Compound  System  Functional  Remark  Result
amorphous HfO₂ with 6.7 OH/nm²  band of the O-H stretch of OH bonded to two Hf (the higher in wavenumber of 2 such; one mode per cell) at the reacting site before the step O-H* + O-HfCl3* → (O)2HfCl2* + HCl (earlier: HfCl4 binds at O-H and loses Cl as HCl), in-plane cell area of 1.2 nm²  r2SCAN+rVV10  such values missed their lab check in r2SCAN+rVV10; one small patch, and a learned potential made the glass  harmonic wavenumber 3806 cm-1; anharmonic wavenumber (Morse estimate) 3620 cm-1; harmonic wavenumber with D in place of H 2770 cm-1
Si–O bond cleavage in the silicon oxynitride cluster model Si(NH₂)₂(OH)-OSiH₃ by H₃PO₄ together with H₃O⁺ in aqueous solution  reactants plus 3 explicit H2O, preformed etchant complex conc. 1 M, associative mechanism  PBE0-D3(BJ)/SMD//B3LYP-D4  this method missed its lab check  Gibbs energy of the eighth transition state relative to the separated reactants (Si-O breaks, 25 °C) -33.4 kJ/mol; Gibbs energy of the product complex relative to the separated reactants (25 °C) -77.6 kJ/mol
amorphous SiO₂ with 4.1 OH/nm²  band of the Si-O stretch of OH bonded to Si (mixed with the bend of OH bonded to Si; motion of the slab's own bonds; the higher in wavenumber of 2 such; 2 modes per cell) at the reacting site before the step O-H* + (O)2MoCl3* → (O)3MoCl2* + HCl (earlier: MoCl5 binds at O-H and loses Cl as HCl, then the grafted group loses Cl as HCl to another O-H), in-plane cell area of 1.5 nm²  r2SCAN+rVV10  one small patch, and a learned potential made the glass  mean length of the stretching bonds 1.629 Å
Zn interstitial in a-W₃₆Si₁₄N₅₀  relaxation started from the biggest holes in the network, averaged over sites  PBEsol on r2SCAN geometries  not checked against measurements; a learned potential made the glass  solution energy (against bulk Zn) 0.22 eV